compound, space group, theory, lowest Γ-point phonon frequency excluding acoustic modes (imaginary reported as negative) [cm^-1]
hexagonal tungsten molybdenum telluride WMoTe4, P-6m2, rev-vdW-DF2, 23.85